First-principles data

Li3BN2 [I-42d, no. 122]; DFT-r2SCAN; net spin moment 0.00 μB/atom
VBO4 [I-4, no. 82]; DFT-r2SCAN; net spin moment 0.00 μB/atom
Gd-Ni-Ir compound GdNiIr4 [P-6m2, no. 187]; DFT-r2SCAN; net spin moment 1.15 μB/atom
rubidium manganese bromide RbMnBr3 [Pm-3m, no. 221]; r2SCAN+U+rVV10; net spin moment 0.00 μB/atom